Computed values

At the DFT-PBEsol level, InGa5P2Sb4 [P3m1] (+0.75% biaxial strain in the (0001) plane) shows a strain-induced change in total energy of 1.009 meV per atom and a mean in-plane normal stress in the tension-positive convention of 0.900 GPa.

At the DFT-PBEsol level, RbErS2 [P63/mmc] (on the lattice of CsErS2) (remark: doubtful: the gap is so narrow that the bands may be crossed or inverted) shows a calculated band-gap energy of 0.1 eV.

At the HSE06+BSE level, pyrochlore scandium pyrosilicate [Fd-3m] shows a binding energy of the lowest Q = 0 exciton of 0.792 eV, an E_opt (first bright exciton) of 5.063 eV and a refractive index at 589 nm including excitonic effects of 2.068. Experimentally, Sc2Si2O7 (thortveitite, C2/m) has a refractive index of 1.756 (single crystal, at 589 nm, least principal value).

According to M11-L, PtAg3 [Pm-3m] (at 8 GPa) (remark: doubtful: the k-mesh, or the interpolation on it, may be too coarse) has an electronic density of states near the Fermi level (within about 0.2 eV) of 0.226 states/eV per atom and a mean magnitude of the group velocity on the Fermi surface of 10.50 10⁵ m/s.

At the MACE-MPA-0 (machine-learned potential) level, IrPtCuAl6 [P4mm] shows a single-crystal elastic constant C44 of 47.92 GPa, a Voigt-Reuss-Hill Poisson ratio ν_VRH of 0.322, a vL (polycrystal) of 5.401 km/s, a vt (polycrystal) of 2.769 km/s and a Debye temperature from elastic constants of 358.5 K.

At the DFT-HSE06 level, K3NaAu2As2 [Pm] shows an E_form of -0.5 eV/atom.

According to RS-DDH, GeH4 [P212121] has a calculated smallest direct gap of 8.751 eV and a median optical transition energy E_med of 11.36 eV.

At the BEEF-vdW level, rutile chromium(IV) oxide [P42/mnm] (remark: not the ground state) shows an electronic density of states near the Fermi level (within about 0.2 eV) of 0.606 states/eV per atom and a maximum spin magnetic moment on a single atom of 1.868 μB.

At the PBEsol+SOC level, lithium hexafluoroplumbate(IV) [P-31m] shows an electron effective mass of 0.83 mₑ.

According to PET-MAD-S 1.6 (machine-learned potential), LaRu2Ga [Cmcm] (remark: doubtful: it relaxed to a cell whose proportions differ from the given one's by over 8%) has a compression modulus of 113 GPa.

According to DFT-r2SCAN, Nb5Mn [P4/mmm] (+1% uniaxial strain along [100]) has a mean atomic volume of 17 Å³ per atom.

At the r2SCAN+D3(BJ) level, C5H12Cl2N4OZn [P-1] (at 1.5 GPa) (remark: doubtful: two programs disagree under rVV10) shows a reciprocal of the direction-averaged inverse hole effective mass of 4.612 mₑ.

At the PET-OMAD-S (machine-learned potential) level, Ga3Al5PAs7 [Pm] (-1.6% uniaxial strain along [001]) shows a strain-induced change in total energy of 2.021 meV per atom and a tension-positive uniaxial stress of -1.809 GPa.

According to DFT (LDA), Ruddlesden-Popper Ba2ZrO4 [I4/mmm] has a reciprocal of the direction-averaged inverse hole effective mass of 1.440 mₑ.

At the r2SCAN+D3(BJ) level, HfSnSe2Te2 [P3m1] (on the lattice of HfTiSe2Te2) shows a mean nearest-neighbour distance of 2.749 Å and an average Sn-site bond length (6 nearest neighbors) of 2.784 Å.

At the DD-RSH-CAM level, TeOCl4 [I4/m] (on the lattice of WOCl4) shows a calculated band-gap energy of 2.8 eV.